First-principles data

According to TASK, the Au_Si–H complex near the Si(001)/SiO$_2$ interface (at a depth of 3.6 Å in the Si from interface 1) (remark: one site in one model; not checked against measurements) has a transition level above valence band of Si (0/-1) of 0.72 eV.